Mg at the Ag position (12-fold site) in intermetallic LaAg₈Zn₄ (space group No. 139) (Mg doping level: 6.25%) was studied in HSE06 hybrid DFT, where its density of states within about 0.4 eV of the Fermi energy equals 0.350 states/eV per atom.

Within r²SCAN+SOC, S at the C position (site 1 of 2) in CSi₆ (space group No. 160) (sublattice concentration 1/8) is found to have a density of states within about 0.4 eV of the Fermi energy of 0.049 states/eV per atom.